{"formula": "intermetallic Y₂IrPd₃Ga₄", "sg": "P4̄m2", "xc": "r²SCAN", "D(E_F) with spin-orbit interaction [per eV per atom]": 0.55}
{"formula": "lanthanum silver tin sulfide (La₃AgSnS₇)", "sg": "P6₃", "xc": "r²SCAN", "electron effective mass in the ab plane [mₑ]": 2.4, "electron effective mass along c [mₑ]": 0.77}
{"formula": "intermetallic Ba₂PdPtZn₆", "sg": "Fm3̄m", "xc": "r²SCAN", "maximum zinc nuclear quadrupole resonance (NQR) frequency [MHz]": 12.4}
{"formula": "intermetallic Zr₁₂InSn₃", "sg": "P4/mmm", "xc": "r²SCAN", "zirconium 4d occupation number per atom": 3.1, "centre of gravity of the occupied Zr 4d states with respect to the Fermi energy [eV]": -1.59, "indium 5s occupation number per atom": 1.1, "centre of gravity of the occupied In 5s states with respect to the Fermi energy [eV]": -6.41, "indium 5p occupation number per atom": 2.5, "centre of gravity of the occupied In 5p states with respect to the Fermi energy [eV]": -2.41}
{"formula": "vanadium iron silicide (VFe₁₁Si₄)", "sg": "R3̄m", "xc": "r²SCAN", "maximum ρλ over the transport axes [×10⁻¹⁶ Ω m²]": 99.1}
{"formula": "titanium tungsten boride (Ti₃WB₄)", "sg": "Pm", "xc": "r²SCAN", "volume [Å^3/atom]": 10.4}
{"formula": "Sc2CoSi2", "sg": "C2/m", "xc": "r²SCAN", "magnetization M [Bohr magnetons per atom]": 0.02}
{"formula": "SrSnSe3", "sg": "Pnma", "xc": "r2SCAN+rVV10", "average net Bader charge per Sr atom [e]": 1.52, "average net Bader charge per Sn atom [e]": 1.35, "average net Bader charge per Se atom [e]": -0.96}